Calculated properties

[DD-r²SCAN] Si, Al-vacancy complex, net spin 1 μB at charge 0 and 2 μB at charge -1 (remark: the spin is unsure; such values missed their lab check): vertical emission energy if radiative (electron capture at charge 0) = 0.72 eV, vertical photoionization energy (electron release from charge -1) = 0.80 eV, vertical emission energy if radiative (hole capture at charge -1) = 0.35 eV, vertical photoionization energy (hole release from charge 0) = 0.43 eV
[r²SCAN+rVV10] LaCp3 adsorbed on α-cristobalite SiO2(101) with 4.9 single silanols per nm², coverage 0.61 per nm², intact: deformation energy of the surface = 0.21 eV, deformation energy of the adsorbate = 0.08 eV, interaction energy of the deformed adsorbate and surface = -1.88 eV, nonlocal dispersion term of the adsorption energy = -0.59 eV
[LAK on r²SCAN geometries] low-density amorphous structure of InGaZnO₄ at 4.75 grams per cubic centimetre, In atom (bonded to 5 O; 3.04 Å from the defect) at an O vacancy (charge 0; the missing O was bonded to 3 In; nearest metals In at 1.9 Å, In at 2.0 Å, In at 3.0 Å, Zn at 3.3 Å and In at 3.6 Å) (remark: such values missed their lab check, which had only other elements; a learned potential made the glass): quadrupole coupling C_Q of ¹¹⁵In = 401 MHz
[r2SCAN] Cu₂HfIn (space group Fm3̄m, cubic) (remark: not checked against measurements): product ρλ of resistivity and mean free path (constant mean free path) = 12.6 ×10⁻¹⁶ Ω m²
[RPBE//rev-vdW-DF2] N(CH₃)₂_ad on N-term. ε-TaN(101̄1) (remark: the same calculation in rev-vdW-DF2 missed its lab check): formation energy (against CH4(g), NH3(g) and H2(g)) = 1.12 eV
[transition-state theory on ωB97M(2)//PBE0-D3(BJ)] the gas-phase reaction GaEt3 → GaHEt2 + C2H4 (remark: not checked against measurements): log10 of the high-pressure rate constant in s⁻¹ (200 °C) = -3.6, log10 of the high-pressure rate constant in s⁻¹ (300 °C) = -0.7, log10 of the high-pressure rate constant in s⁻¹ (400 °C) = 1.4
[rev-vdW-DF2] TiF₄* + AlI₂* ⟶ AlFI₂* + TiF₃* step at the Al-terminated γ-TiAl (110) slab (remark: this method missed its lab check): activation barrier from the separately adsorbed reactants = 0.61 eV
[HSE06] V_O–F complex near the a-HfO₂/a-InGaZn₄O₇ interface, 0.9 Å into the amorphous InGaZn4O7 from interface 2 (remark: one site in one model; not checked against measurements): binding energy (positive if bound) relative to a free F atom (charge +1 before and after) = 5.70 eV, binding energy (positive if bound) relative to a free F atom (Fermi level at the CBM of amorphous InGaZn4O7) = 4.94 eV
[transition-state theory on optB88-vdW//r²SCAN+rVV10 (no better than guessing on published processes)] clean (110) surface of molybdenum in comparison with amorphous SiO₂ bearing 4.1 OH per square nanometer, initial uptake of tricarbonyl(trimethylenemethane)ruthenium after the inhibitor butanal (100 Pa; a layer with a one-molecule gap in each cell wherever it stays), precursor at 10 Pa (remark: r2SCAN+rVV10 missed its lab check on sticking probabilities; first steps on ideal surfaces, not a film's selectivity; one patch of a glass that a learned potential made; the reference surface relaxed to a lower form; the slab has a lower form; this approach missed its lab check on selectivity; uptake on Mo(110) is rough): log10 of the uptake rate on Mo(110) over that on SiO2 (150 °C) = -19.4
[rev-vdW-DF2] ZrCl4 adsorbed on bare RuAl(110), coverage 1.00 per nm², intact (remark: the same calculation in r2SCAN+rVV10 missed its lab check): adsorption energy (negative if bound) = -2.59 eV
[r²SCAN+rVV10] interstitial Ti inside the layer in free-standing monolayer 2H-MoS2 (remark: the same atoms are lower as another defect; not checked against measurements): binding energy of the free neutral atom to the sheet (positive if bound) = 1.49 eV
[PBE0-D3(BJ)/SMD//B3LYP-D4 with no outer waters and a literature proton hydration energy] the aqueous half-reaction [Ce(HO2)2(H2O)5]²⁺ + e⁻ ⇌ [Ce(HO2)2(H2O)5]⁺, ligand, in any protonation state: peroxide (remark: the same calculation in ωB97M-V/SMD missed its lab check; the method's mean absolute error on like measurements is 0.38 V): standard reduction potential vs SHE = 1.00 V